Simulation summary

Q: What does r2SCAN meta-GGA give for Na2Zn2AsP [P-4m2]?
A: The mean atomic volume is 19.6 Å³/atom.

Task: estimate the DFT (PBEsol) result for the platinum palladium germanide PtPd3Ge2 [P-6m2].
Answer: mean atomic volume 14.8 Å³/atom

Task: estimate the PET-OMAD-S (machine-learned potential) result for Na2MgZrSeS3 [C2/m] (C2/m order with 44% unlike pairs).
Answer: mean atomic volume 20.5 Å³/atom

Task: estimate the HSEsol result for cubic Laves phase PuNi2.
Answer: computed E_gap 0.00 eV

Task: estimate the DFT (PBEsol) result for Fe3Pd5 intermetallic [P4/mmm] (uniaxial [100] strain of -0.8%).
Answer: near-Fermi-level density of states (DOS, window half-width ≈ 0.2 eV) 0.690 states/eV per atom, spin polarisation of the electronic states near the Fermi level -52.39 %, largest atomic spin magnetic moment 2.994 μB, strain energy Es 0.643 meV per atom and tension-positive uniaxial stress -1.900 GPa

Q: What does r2SCAN meta-GGA give for the copper iron selenide CuFe2Se4 [C2/m] (remark: doubtful)?
A: The mean atomic volume is 18.3 Å³/atom.

Q: What does BEEF-vdW give for the silver oxide Ag2O [Pnma]?
A: The near-Fermi-level density of states (DOS, window half-width ≈ 0.4 eV) is 0.238 states/eV per atom.

Task: estimate the SevenNet-l3i5+D3(BJ) (machine-learned potential) result for H5NCl2 [Imm2].
Answer: bulk modulus K 17 GPa

Q: What does DFT-LDA give for Sn2PN3 [P21]?
A: The mean atomic volume is 13.2 Å³/atom.

Task: estimate the MACE-MPA-0 (machine-learned potential) result for the scandium copper oxide Sc4CuO7 [C2/m].
Answer: E_form -3.03 eV per atom

Q: What does BEEF-vdW give for HfMn2Ga5 intermetallic [I4/mmm] (magnetic moments reversed on every other (100) plane) (remark: doubtful: it includes the strain energy of another functional's geometry)?
A: The energy relative to the FM-initialized state is 212.2 meV per Mn atom.

Q: What does HSE06 hybrid DFT give for the lanthanum copper nitride La2CuN3 [Immm] ((100) in-plane biaxial strain of +2.4%, no out-of-plane cell relaxation)?
A: The computed E_gap is 0.00 eV.

Task: estimate the DFT (PBEsol) result for Pt6CdAl intermetallic [P4/mmm] (fixed Pt6InAl cell).
Answer: near-Fermi-level density of states (DOS, window half-width ≈ 0.2 eV) 0.789 states/eV per atom, arithmetic mean of the Voigt and Reuss shear moduli 75.02 GPa, Hill Young's modulus EH 203.1 GPa, elastic stiffness c11 292.0 GPa, elastic stiffness c12 207.1 GPa and elastic stiffness c13 195.8 GPa

Task: estimate the DFT (PBEsol) result for K2GeCl6 [I4/m].
Answer: bulk modulus K 15 GPa

Task: estimate the PET-MAD-S 1.6 (machine-learned potential) result for CuIn3As2S2 [P-4m2].
Answer: elastic stiffness c44 37.15 GPa, VRH Poisson's ratio 0.305, aggregate compressional wave velocity VP 4.282 km/s, polycrystalline shear wave velocity 2.268 km/s and θD^el 259.3 K

Task: estimate the MACE-MPA-0 (machine-learned potential) result for Sr3Cu2Zn2Sb4 [P-3m1].
Answer: bulk modulus K 43 GPa

Q: What does r2SCAN meta-GGA give for the potassium lutetium telluride KLuTe4 [P4/nbm] (remark: without LO-TO splitting)?
A: The highest phonon wavenumber at q = 0 (without LO–TO splitting) is 179 cm^-1.

Q: What does rev-vdW-DF2 give for tetragonal PbO?
A: The E_form is -1.24 eV per atom.
As measured, it has a formation enthalpy of -219 kJ/mol (litharge, 298 K).

Q: What does PET-OMat-S (machine-learned potential) give for Hf3Fe4Al [R-3m]?
A: The bulk modulus K is 169 GPa.

Q: What does r2SCAN+SOC give for the palladium niobium sulfide Pd3Nb2S8 [P-3m1] (remark: doubtful: it includes the strain energy of another functional's geometry)?
A: The E_form is -0.73 eV per atom.

Task: estimate the r2SCAN meta-GGA result for the magnesium indium hafnium oxide MgIn2HfO6 [R-3] (uniaxial [1-100] strain of -1.5%).
Answer: electron band mass 0.35 m_e

Q: What does r2SCAN meta-GGA give for CdCN2 [R-3m] ((0001) biaxial strain, ε = -2.4%) (remark: doubtful)?
A: The hole conductivity effective mass (directional harmonic mean) is 0.837 m_e.

Task: estimate the r2SCAN meta-GGA result for the hafnium oxide Hf2O3 [C2/m] (+1.5% strain along the [010] axis, no transverse cell relaxation).
Answer: near-Fermi-level density of states (DOS, window half-width ≈ 0.2 eV) 0.342 states/eV per atom, strain energy Es 2.450 meV per atom and tension-positive uniaxial stress 3.875 GPa

Task: estimate the DFT (PBEsol) result for the uranium copper germanide UCu2Ge2 [I4/mmm].
Answer: mean atomic volume 16.2 Å³/atom